hexagonal La₂O₃ [P3̄m1, No. 164], Y_La, charge +1, spin 1/2, about C1 symmetry, nucleus: La with 7 O at 2.30 to 2.85 Å, 2.85 Å from the atom with the most spin / hybrid DFT (HSE06) (remark: the isotropic part lacks core polarization) / smallest-magnitude principal value of the HFC tensor A(¹³⁹La) -3.77 MHz / principal ¹³⁹La hyperfine coupling of second-largest magnitude -30.2 MHz / largest-magnitude principal value of the ¹³⁹La hyperfine tensor -30.8 MHz
ZrSiO₄ [I4₁/amd, No. 141], Y_Zr-La_Zr associate, charge 0, spin 1, about C1 symmetry, nucleus: La with 8 O at 2.30 to 2.48 Å, part of the defect, 4.85 Å from the atom with the most spin / hybrid DFT (HSE06) (remark: the defect's images may have set the spin's place; the isotropic part lacks core polarization) / smallest-magnitude principal value of the HFC tensor A(¹³⁹La) 2.27 MHz / principal ¹³⁹La hyperfine coupling of second-largest magnitude 15.2 MHz / largest-magnitude principal value of the ¹³⁹La hyperfine tensor 51.1 MHz